Task: estimate the hybrid DFT (HSE06) result for Ca2RuGa3 (space group P63/mmc).
Answer: theoretical energy gap 0.00 eV

Q: What does DFT (PBEsol) give for GaIrCaBa(11-20) (space group R3m) (8.6 Å thick film)?
A: The theoretical energy gap is 0.00 eV.

Q: What does HSE12s+SOC give for AlPt2Mg(110) (space group P4/mmm) (4.1 Å thick film)?
A: The theoretical energy gap is 0.00 eV.

Task: estimate the LC-ωPBE result for Rb3Lu2ScPo6 (space group C2/m).
Answer: theoretical energy gap 5.76 eV

Q: What does hybrid DFT (HSE06) give for the (110) surface of BaCaZnAs2 (space group Cmc21) (16.7 Å film)?
A: The theoretical energy gap is 1.43 eV.

Q: What does DFT (PBEsol) give for Au3Ag3O4 (space group R-3m)?
A: The theoretical energy gap is 0.00 eV.

Q: What does v2-sregTM give for the (11-20) surface of SrAu2Ga2Sn (space group P-3m1) (9.0 Å film)?
A: The theoretical energy gap is 0.00 eV.

Q: What does TM give for the (100) surface of B5As3Sb2 (space group C2) (15.7 Å film)?
A: The theoretical energy gap is 0.41 eV.

Q: What does HSE12s give for Mo6NbTaTi(110) (space group Fmm2) (8.6 Å thick film)?
A: The theoretical energy gap is 0.00 eV.

Task: estimate the DFT (PBEsol) result for the (101) surface of BaRuPF (space group P4/nmm) (11.2 Å film).
Answer: theoretical energy gap 0.00 eV

Q: What does hybrid DFT (HSE06) give for a sheet of Mn2SSe2 (space group R-3m) (2L)?
A: The theoretical energy gap is 0.00 eV.

Task: estimate the DFT (r2SCAN) result for MgSr2S3(10-10) (space group P-3m1) (14.0 Å thick film).
Answer: theoretical energy gap 2.01 eV

Q: What does HISS give for CsNaTe (space group P4/nmm)?
A: The theoretical energy gap is 3.12 eV.

Task: estimate the hybrid DFT (HSE06) result for the (100) surface of Cs4Cl3Br (space group I4/mmm) (10.5 Å film).
Answer: theoretical energy gap 5.42 eV

Q: What does hybrid DFT (HSE06) give for Cs5CuBi2 (space group R-3m)?
A: The theoretical energy gap is 0.90 eV.

Task: estimate the hybrid DFT (HSE06) result for a (10-10) film of barium oxide (thickness ≈ 8 Å).
Answer: theoretical energy gap 2.62 eV